a-InGaZnO<sub>4</sub> obtained at a quenching rate of 270 K ps⁻¹, O atom (neighbours Ga at 1.85 Å (which has 4 O), Zn at 2.00 Å (4 O), Zn at 2.08 Å (5 O), Zn at 2.28 Å (5 O); H at 2.00 Å; 2.0 Å from the defect) at interstitial H (charge 0; as H on metal; nearest metals Zn at 1.8 Å, Ga at 2.3 Å, Zn at 2.4 Å, Ga at 2.5 Å and Ga at 3.3 Å) by HSE06 on r²SCAN geometries (remark: a learned potential made the glass; the structure isn't a minimum in HSE06; this form is never the stable one in HSE06) -> ¹⁷O isotropic hfcc -67.0 MHz, ¹⁷O HFC tensor principal value of least magnitude -46.0 MHz, principal value of A(¹⁷O) with the second-largest magnitude -46.0 MHz, ¹⁷O hyperfine principal value (largest in magnitude) -110 MHz